Calculated properties

Within r2SCAN+rVV10, a free-standing (001) film of 6 cation layers cut from polar orthorhombic (Pca21) ZrO2 (polar axis c, 1×2 cell, with 2 × (OH⁻ added on the positive face and H⁺ added on the negative face), doped with 2 N for O and 1 O vacancy per 53 Å² cell, dopants in the outermost cation layer at the polarization's negative face) (remark: not checked against measurements) is found to have a mean number of cations bound to N of 4, an average N bond length of 2.190 Å, an average net Bader charge per N atom of -1.73 e, a mean number of cations bound to NH2 of 2, a mean bond length of NH2 of 2.34 Å and a mean Bader charge of NH2 of -0.63 e.

Within r2SCAN+rVV10, a freestanding HfO2 membrane with (001) faces and 6 cation layers, derived from the monoclinic P21/c polymorph (2×1 cell, bare, doped with 2 N for O and 1 O vacancy per 53 Å² cell, dopants in the second cation layer) (remark: not checked against measurements) is found to have a mean number of cations bound to N of 4, an average N bond length of 2.145 Å, an average net Bader charge per N atom of -1.69 e, a d_min(N–V_O) of 2.25 Å, a d_min(N–N) of 5.42 Å and a shortest distance from O vacancy to N of 4.04 Å.

a free-standing (101) film of 6 cation layers cut from tetragonal (P42/nmc) Hf0.5Zr0.5O2 (indexed on a 3.6 × 3.6 × 5.2 Å cell, Hf and Zr in alternate planes, bare, doped with 2 N for O and 1 O vacancy per 45 Å² cell, dopants in the outermost cation layer) was studied in r2SCAN+rVV10 (remark: not checked against measurements; the doped film is only metastable), where its mean number of cations bound to N equals 3.5, its average N bond length equals 2.130 Å, its average net Bader charge per N atom equals -1.67 e, its shortest distance from O vacancy to N equals 3.31 Å, its d_min(N–N) equals 2.75 Å and its mean Δ(bond vector) far from dopants equals 0.01 Å.